When the (100) surface of CaRuIrSi2 in I-4m2 (6.2 Å film) is calculated with HSE06 (remark: doubtful), the work function is 4.37 eV.
When a neutral Sc monovacancy (site 2 of 2) in Sc$_2$BiSe in R3m, rhombohedral (28-atom cell) is calculated with r2SCAN, the density of states within about 0.4 eV of the Fermi level is 0.531 states/eV per atom.
We ran HSE06 on the (001) face of Mg$_8$PdAu$_2$ in Immm, orthorhombic (12.5 Å film) (remark: doubtful: it includes the strain energy of another functional's geometry) and found that its surface energy is 0.95 J/m².
When Cs$_2$Rb$_2$OBr$_2$ in I4/mmm, tetragonal is calculated with HSE06, the volume is 39.9 Å³ per atom.